{"formula": "AlH3Cl adsorbed on Cu(111)", "xc": "rev-vdW-DF2", "remark": "this method missed its lab check; some starts fell apart, so it may be short-lived", "formation energy (against Al(s), HCl(g) and H2(g)) [eV]": -1.93}
{"formula": "a-SiO₂ surface, OH coverage 4.1 nm⁻²", "case": "reaction O-H* + O-ZnMe* → (O)2Zn* + CH4 (later ligand exchange; following O-H* + ZnMe2 → O-ZnMe* + CH4; the grafted Zn is bonded to one O of the surface), A = 1.45 nm² per surface cell", "xc": "r²SCAN+rVV10", "remark": "one patch of a glass that a learned potential made", "Bader charge of the reacting O atom at the transition state [e]": -1.48, "Bader charge of the reacting H atom at the transition state [e]": 0.44, "Bader charge of the reacting Zn atom at the transition state [e]": 1.27, "Bader charge of the reacting C atom at the transition state [e]": -0.48}
{"formula": "H-passivated AlN(0001̄)", "case": "reaction Mg(C5H5)2(g) + H* → MgC5H5* + C5H6(g) (exchange with a surface group; the molecule's C atom bonds to the surface group's H atom, and the rest of the molecule stays on the surface) at a surface N atom, H coverage of 3/4 monolayer, surface supercell of 1.00 nm²", "xc": "HSE06-D3(BJ)//r²SCAN+rVV10", "remark": "not checked against measurements; crowded by its periodic images", "activation barrier (from an intermediate) [eV]": 1.57, "transition-state energy (relative to the separated reactants) [eV]": 0.26, "reverse barrier (from an intermediate) [eV]": 0.74}
{"formula": "CH₂C(CH)CH₂/Mo(111)", "xc": "RPBE//rev-vdW-DF2", "remark": "the same calculation in rev-vdW-DF2 missed its lab check", "formation energy (against CH4(g) and H2(g)) [eV]": 4.26}